At the r2SCAN + SOC level, ZnPd2PtO6 (space group Cmmm) (remark: The undoped crystal's own electrons and holes change the coefficient by 10 μV/K or more up to 10²⁰ per cm³ at 300 K, up to 10²¹ at 600 K and up to 10²¹ at 900 K, and the second set's often at heavier doping and lower temperature too. Those values hang on the overlap, and on giving electrons and holes the same relaxation time. r2SCAN can close a real gap. HSE06 gives these bands a gap of 0.11 eV) shows a undoped conductivity over relaxation time (300 K) of 4.3 ×10¹⁸ per Ω m s, a undoped conductivity over relaxation time (600 K) of 13 ×10¹⁸ per Ω m s and a undoped conductivity over relaxation time (900 K) of 24 ×10¹⁸ per Ω m s.
According to r2SCAN+U, ilmenite-type NiMnO3 (space group R-3) (remark: without LO-TO splitting) has a highest zone-center phonon frequency of 677 cm-1.
At the r2SCAN + SOC level, ZnTe (space group Cmcm) (remark: The undoped crystal's own electrons and holes change the coefficient by 10 μV/K or more up to 10²¹ per cm³ at 300 K, up to 10²¹ at 600 K and up to 10²¹ at 900 K, and the second set's often at heavier doping and lower temperature too. Those values hang on the overlap, and on giving electrons and holes the same relaxation time. r2SCAN can close a real gap) shows a undoped conductivity over relaxation time (300 K) of 280 ×10¹⁸ per Ω m s, a undoped conductivity over relaxation time (600 K) of 280 ×10¹⁸ per Ω m s and a undoped conductivity over relaxation time (900 K) of 280 ×10¹⁸ per Ω m s.
At the HSE06 + SOC level, holes in orthorhombic CsBF4 (space group Pnma) (remark: The holes are so heavy that they may hop rather than move in bands, which the calculation assumes) shows a Seebeck coefficient at 300 K (doping 1e+18 per cm³) of 810 μV/K, a Seebeck coefficient at 300 K (doping 1e+19 per cm³) of 611 μV/K, a Seebeck coefficient at 300 K (doping 1e+20 per cm³) of 413 μV/K and a Seebeck coefficient at 300 K (doping 1e+21 per cm³) of 217 μV/K.
According to r²SCAN, tetragonal SrAgInF6 (strontium silver indium fluoride) (space group P4_2nm) (remark: signs depend on the cell's orientation) has an electrons' part of the Pockels coefficient (r13) of 0.54 pm/V, an electrons' part of the Pockels coefficient (r33) of -0.06 pm/V and an electrons' part of the Pockels coefficient (r51) of 0.52 pm/V.
According to r²SCAN, orthorhombic Ba2Lu2O5 (barium lutetium oxide) (space group Ima2) (at 300 K) has a median free path (heat carriers) of 46 nm, a median speed (heat carriers) of 2.3 km/s and a median lifetime (heat carriers) of 15 ps.
According to r2SCAN+U, δ-Mn2GeO4 has a rms displacement along one axis at 0 K (Mn) of 0.042 Å, a rms displacement along one axis at 0 K (Ge) of 0.033 Å and a rms displacement along one axis at 0 K (O) of 0.053 Å.
At the r²SCAN level, tetragonal Be2TeSe (space group I-42d) (at 300 K) shows a lattice thermal conductivity of 42 W/(m K), an isotopically pure lattice thermal conductivity of 66 W/(m K), a lattice thermal conductivity in 100 nm grains of 15 W/(m K), a lattice thermal diffusivity of 25 mm²/s, an isochoric heat capacity of 1.71 MJ/(m³ K) and a heat capacity weighted anharmonic linewidth percent of frequency of 0.28.